Compound; Space group; Case; Theory; Remark; Result
Ta5NbMo6; Immm, No. 71; B_i^0, supercell size: 24 atoms; rev-vdW-DF2; -; density of electronic states g(E) within roughly 0.4 eV on either side of the Fermi level 0.648 states/eV per atom
Ca3Pd2Ga3Ge; P31m, No. 157; Ge_Ga^0, relative to the pure elements, supercell of 27 atoms; rev-vdW-DF2; doubtful: it includes the strain energy of another functional's geometry; E_form 0.14 eV